Computed values

Ti-decorated Σ9 (114)[1-10] symmetric tilt grain boundary in bcc W, replacing W, 2.35 solute atoms per nm²
functional: r²SCAN + Landauer transport
remark: this method missed its lab check on pure metals' clean boundaries; may not be converged
additional specific resistance due to the solute: -0.040 fΩ m²
resistance-area product: 1.29 fΩ m²
1 − T̄ (T̄ = mean electron transmission probability): 52.8 %
Landauer conductance divided by cross-sectional area: 0.4107 ×10¹⁵ S/m²

H at the Σ11 (332)[1-10] symmetric tilt grain boundary in fcc Cu, interstitial solute, 0.83×10¹⁴ atoms/cm²
functional: PBEsol + Landauer transport
remark: the same calculation in r2SCAN missed its lab check on pure metals' clean boundaries; may not be converged
additional specific resistance due to the solute: 0.014 fΩ m²
resistance-area product: 0.195 fΩ m²
1 − T̄ (T̄ = mean electron transmission probability): 18.0 %
Landauer conductance divided by cross-sectional area: 0.9201 ×10¹⁵ S/m²

B solute at the fcc Ir Σ5 (001) twist boundary, interstitial solute, 2.71×10¹⁴ atoms/cm²
functional: r²SCAN + Landauer transport
remark: this method missed its lab check on pure metals' clean boundaries; may not be converged
additional specific resistance due to the solute: 0.034 fΩ m²
resistance-area product: 0.638 fΩ m²
1 − T̄ (T̄ = mean electron transmission probability): 56.4 %
Landauer conductance divided by cross-sectional area: 0.8837 ×10¹⁵ S/m²